| formula | symmetry | system | functional | surface energy σ [J m-2] |
|---|---|---|---|---|
| Ca2Zn7 | R-3m | (01-15) slab | DFT (r2SCAN) | 1.0 |
| In8TiSi7O28 | Cm | (100) surface | DFT (r2SCAN) | 1.2 |
| Al12Pb | I4/mmm | (111) slab | DFT (r2SCAN) | 0.8 |
| zinc blende indium monoantimonide | - | (100) slab | r2SCAN+rVV10 | 0.7 |
| lithium scandium oxide (LiScO2) | I41/amd | (001) slab | r2SCAN+rVV10 | 1.1 |
| Ca2SiZn5 | Cmcm | (112) slab | DFT (r2SCAN) | 1.0 |
| K2N2O5 | P1 | (11-1) slab | DFT (r2SCAN) | 0.1 |
| NSiZr3 | Cmcm | (132) slab | r2SCAN+rVV10 | 2.4 |
| As2CuGa3Te2 | P-4m2 | (001) slab | r2SCAN+rVV10 | 0.6 |
| Hg3Cd8RuTe12 | P1 | (10-1) surface | r2SCAN+rVV10 | 0.3 |
| KNb2O6Ta2 | P4/mmm | (001) slab | DFT (r2SCAN) | 1.0 |
| SrTiO3 | R-3 | (0001) surface | DFT (r2SCAN) | 0.8 |